We ran optB88-vdW//rev-vdW-DF2 on the reaction Ir(cod)(Cp)* → Ir(Cp)* + cod* on Ir(111) precovered with 5.6 CO per nm² (1.61 nm² cell, cod: 1,5-cyclooctadiene) (remark: the same calculation in rev-vdW-DF2 missed its lab check on clean surfaces' barriers; the barrier may be too high, as the path starts above the reactants' lowest state; DFT didn't follow the whole path) and found that its activation barrier relative to the adsorbed reactant is 2.04 eV and its saddle-point energy with respect to the gaseous reactant is 0.73 eV.

When the reaction H2O2* → 2 OH* on Rh(111) precovered with 11.9 O per nm² (1.01 nm² cell) is calculated with RPBE//rev-vdW-DF2, the activation barrier relative to the adsorbed reactant is 0.47 eV and the reverse activation energy relative to the separately adsorbed products is 1.38 eV.